Calculated properties

[r2SCAN meta-GGA] Cd3MgS3Te (Amm2): density = 5.576 g/cm³, mean distance to the nearest neighbour = 2.704 Å, lattice constant a = 3.952 Å, lattice constant b = 11.18 Å, lattice constant c = 7.890 Å, mean distance from the Mg site to its 6 nearest neighbours = 2.743 Å
[PET-OMat-S (machine-learned potential)] Ag2CdSnSe2Te2 (C2): bulk modulus = 39 GPa
[DFT (PBEsol)] TiFeCoSi (P4_222): formation energy = -0.6 eV per atom
[AM05] WNi2Zn3 (P4/mmm): density of states within about 0.2 eV of the Fermi level = 0.434 states/eV per atom